reaction Ni(iPr-amd)2* → Ni(CH3CH(CH3)NC(CH2)NCH(CH3)CH3)(iPr-amd)* + H* on Ni/Si-terminated NiSi(111) precovered with 2.6 Si per nm², 1.54 nm² cell, iPr-amd: N,N'-diisopropylacetamidinate / optB88-vdW//rev-vdW-DF2 (remark: the same calculation in rev-vdW-DF2 missed its lab check on clean surfaces' barriers; the surface itself rearranges; the layer rearranges into a higher form than its reference, and a lower one may exist) / activation barrier from the adsorbed reactant 2.45 eV
decomposition of adsorbed CCC to adsorbed C2 and adsorbed atomic carbon on Co/Si-terminated CoSi(100) / rev-vdW-DF2 (remark: this method missed its lab check) / activation barrier from the adsorbed reactant 1.27 eV
the reaction CH2CCH* → CH2C* + CH* on Al/Rh-terminated RhAl(110) / RPBE//rev-vdW-DF2 / activation barrier from the adsorbed reactant 1.81 eV
the reaction CHNH* → CNH* + H* on Ni(111) / r2SCAN+rVV10//rev-vdW-DF2 (remark: the same calculation in rev-vdW-DF2 missed its lab check) / activation barrier from the adsorbed reactant 0.93 eV
the reaction SiH2Cl* → SiHCl* + H* on Si-terminated C49-TiSi2(021) (axes a < c < b) / optB88-vdW//rev-vdW-DF2 (remark: the same calculation in rev-vdW-DF2 missed its lab check; the barrier may be too low, as DFT didn't follow the whole path) / activation barrier from the adsorbed reactant 0.55 eV
the reaction CH2C(CH)O* → CH2CO* + CH* on Ir(111) / rev-vdW-DF2 (remark: this method missed its lab check) / activation barrier from the adsorbed reactant 0.41 eV
the reaction Ti(HCl)(NH)* → Ti(NH)* + HCl* on N/Ti-terminated TiN(100) / RPBE//rev-vdW-DF2 (remark: freeing the products takes more than this barrier; only an estimate, as no saddle converged; a reactant or product has no intact minimum; further bonds break past the saddle) / activation barrier from the adsorbed reactant 0.29 eV
the reaction HCOOH* → COOH* + H* on Ru(10-15) / RPBE//rev-vdW-DF2 (remark: the saddle is mainly another motion than the bond's breaking) / activation barrier from the adsorbed reactant 0.16 eV / energy of the transition state relative to the gas-phase reactant -0.37 eV
SiH3* → SiH2* + H* on Mo(110) / r2SCAN+rVV10//rev-vdW-DF2 (remark: the same calculation in rev-vdW-DF2 missed its lab check) / activation barrier from the adsorbed reactant 0.09 eV
loss of the Cl ligand (Al(acac)Cl* → Al(acac)* + Cl*) over Al/Ni-terminated NiAl(110), acac: acetylacetonate / r2SCAN+rVV10//rev-vdW-DF2 (remark: the same calculation in rev-vdW-DF2 missed its lab check) / activation barrier from the adsorbed reactant 0.56 eV
AlClI2* dissociation to AlClI* + I* on the IrAl(110) surface exposing both Al and Ir / RPBE//rev-vdW-DF2 / activation barrier from the adsorbed reactant 0.06 eV / energy of the transition state relative to the gas-phase reactant -1.92 eV
reaction Cu(CF3C(O)CC(CF3)O)(vtms)* → Cu(vtms)* + CF3C(O)CC(CF3)O* on Al-terminated θ-CuAl2(001), vtms: vinyltrimethylsilane, SiC5H12 / r2SCAN+rVV10//rev-vdW-DF2 (remark: the same calculation in rev-vdW-DF2 missed its lab check) / activation barrier from the adsorbed reactant 0.73 eV
transfer of the cyclo-CCH2CH2CHCHCH2CH2CH ligand from the Rh adatom of Rh(cyclo-CCH2CH2CHCHCH2CH2CH)* to the Rh(211) surface / optB88-vdW//rev-vdW-DF2 (remark: the same calculation in rev-vdW-DF2 missed its lab check; DFT didn't follow the whole path; the saddle is mainly another motion than the bond's breaking) / activation barrier from the adsorbed reactant 1.53 eV
CHNH(a) → CH(a) + NH(a) at the Si-terminated CoSi2(111) surface / r2SCAN+rVV10//rev-vdW-DF2 (remark: the same calculation in rev-vdW-DF2 missed its lab check) / activation barrier from the adsorbed reactant 1.57 eV
the reaction CH2NH2* → CH2NH* + H* on Mo/N-terminated β-Mo2N(001) / RPBE//rev-vdW-DF2 (remark: the program warned about an electronic state) / activation barrier from the adsorbed reactant 1.20 eV
reaction Ru(chd)* → Ru(cyclo[CH2CHCHCHCHCH])* + H* on Al-terminated RuAl(100), chd: 1,3-cyclohexadiene / RPBE//rev-vdW-DF2 (remark: the barrier may be too low, as DFT didn't follow the whole path) / activation barrier from the adsorbed reactant 0.54 eV